Simulation summary

- aqueous-phase acid hydrolysis by H3O⁺ of the Si–O linkage in gallium silicate modeled as the cluster SiF3-OGa(OH)2(H2O), 3 further explicit waters, etchant at 1 mol/L, associative path: PBE0-D3(BJ)/SMD//B3LYP-D4 (remark: this method missed its lab check; includes the metal's uptake of water; the metal may hold too few waters; forms with a further bridge, which can be much lower, were left out) free energy of the fourth transition state (Si–O bond breaking with hydrogen transfer) with respect to the isolated reactants at 25 °C 29.6 kJ/mol, ΔG of the product complex vs. separated reactants (25 °C) 0.5 kJ/mol